Task: estimate the HSE06 result for Zn2CdHg3Te6(010) (#8) (slab thickness = 20.1 Å).
Answer: calculated band gap Eg 1.29 eV